Task: estimate the r²SCAN+rVV10 result for the (10-10) face of ThCeO4 (P63mc).
Answer: surface energy 1.93 J/m²